First-principles data

* Nd2NiO4 [Fmmm], at 10 GPa: r2SCAN net spin moment 0.0 μB/atom
* spinel CuCrTiS4 [No. 74], biaxially strained by -0.5% in the (100) plane: PBEsol net spin moment 0.4 μB/atom
* Ge2VSbTe5 [No. 156]: rev-vdW-DF2 net spin moment 0.2 μB/atom
* FePt2Au [No. 123], lattice parameters set to FePt2Ni values: PBEsol net spin moment 0.9 μB/atom
* SrCa3V2O9 [No. 164]: r2SCAN net spin moment 0.0 μB/atom
* VMoS2Se2 [No. 187]: r²SCAN+rVV10 net spin moment 0.2 μB/atom
* SrCa4Co5 [No. 11]: PBE net spin moment 0.5 μB/atom
* Zr2VSe3Te3 [No. 156]: PBE+D3(BJ) net spin moment 0.1 μB/atom
* CsCrF4 [No. 189]: r2SCAN net spin moment 0.2 μB/atom
* DyLaRu6C4 [No. 191], biaxially strained by +2.4% in the (11-20) plane: PBE net spin moment 0.4 μB/atom
* Pd3Mn [No. 221], lattice parameters set to Ni3Mn values: r2SCAN net spin moment 1.1 μB/atom
* TiCoNiAl [No. 99]: PBE net spin moment 0.2 μB/atom
* Pb2RuTiO6 [I4/m]: PBE net spin moment 0.2 μB/atom
* MnCoS [No. 215]: SCAN net spin moment 1.3 μB/atom
* WVSe2Te2 [P3m1]: PBEsol net spin moment 0.1 μB/atom
* Rb3Co2Ta3O12 [P-62m]: PBE+U net spin moment 0.0 μB/atom
* FeMoPBi [No. 6]: vdW-DF-C09 net spin moment 0.2 μB/atom
* Ni3SO6 [No. 146], AFM stacking of FM (10-10) layers: PBEsol+U net spin moment 0.0 μB/atom
* ZrVN2 [No. 44]: r2SCAN net spin moment 0.2 μB/atom
* Bi2RuVO6 [No. 123]: r2SCAN (remark: doubtful: the run may have ended in a false, metastable or unconverged electronic or spin state) net spin moment 0.0 μB/atom
* CoRuGeSi [No. 4]: LDA net spin moment 0.2 μB/atom
* CoNi3O4 [No. 65], +3% [001] uniaxial strain, lateral dimensions fixed: HSEsol net spin moment 1.1 μB/atom
* Lu2FeB4 [Ibam]: PBE net spin moment 0.2 μB/atom
* FeCo4 [No. 139], +2% [100] uniaxial strain, lateral dimensions fixed: PBEsol net spin moment 1.8 μB/atom; vs experiment: unstrained Fe0.2Co0.8 (alloy): saturation moment per atom 1.95 μB